Computed values

When tetragonal HgSnBi2 [P4_2/mmc] is calculated with PET-OMat-S (machine-learned potential) (remark: doubtful: it relaxed to a cell whose proportions differ from the given one's by over 8%), the polycrystalline shear wave velocity is 0.705 km s⁻¹ and the elastic-constant Debye temperature T_D is 77.28 K.
We ran MS0 on orthorhombic Hf2Pt3Ru3 [Pmmm] (remark: doubtful: it includes the strain energy of another functional's geometry) and found that its heat of formation is -0.79 eV atom⁻¹.
We ran HSE on Bi2O2Se [I4/mmm] (+1.5% uniaxial strain along [100], other dimensions held) and found that its calculated bandgap is 0.97 eV.
When orthorhombic SO2 [Aea2] is calculated with HSE12s, the calculated E_g^dir is 5.374 eV and the hole eff. mass (directional harmonic avg.) is 2.055 m₀.
We ran PBEsol+DMFT on orthorhombic Mn4SSe3 [Amm2] (on the lattice of Zn4SSe3) and found that its calculated bandgap is 2.41 eV.
When rhombohedral CsICl6 [R-3] (-4.5% biaxial strain in the (0001) plane) is calculated with HSE, the volume is 31.6 Å³ per atom.
When rhombohedral Ca2IrZnO6 [R3] is calculated with MACE-MPA-0 (machine-learned potential), the frequency of the lowest Γ-point optical mode (negative values denote imaginary frequencies) is 109.4 cm-1.
When tetragonal CoNi2Ga [P4/mmm] (-2% biaxial strain in the (001) plane) is calculated with GGA-PBEsol, the net spin moment is 0.44 μB per atom.
We ran r²SCAN on Sn5S2Se2Te [C2/m] (on the lattice of Ge5S2Se2Te) and found that its mean NN distance is 2.744 Å and its average Sn-site bond length (6 nearest neighbors) is 2.841 Å.
We ran GGA-PBEsol on tetragonal Ba2CaRuSe6 [I4/m] and found that its net spin moment is 0.03 μB per atom.
We ran HSE12 on cubic HfBi [P2_13] and found that its calculated bandgap is 0.00 eV.
We ran vdW-DF-cx on orthorhombic BaSrMgS2I2 [Cmmm] and found that its hole eff. mass (directional harmonic avg.) is 0.818 m₀.